DFT results

We ran r²SCAN on the (100) surface of Y2Au2Bi in P4/mbm (3.9 Å film) and found that its average nearest-neighbor distance ⟨dNN⟩ is 3.007 Å, its film thickness t from the outermost nuclear positions is 3.139 Å and its shortest interatomic distance is 2.997 Å.

We ran HSE06 on the (11-20) surface of W2RuNi2Si4 in P3m1 (7.8 Å film) (remark: doubtful: it includes the strain energy of another functional's geometry) and found that its surface formation energy is 2.0 J/m2.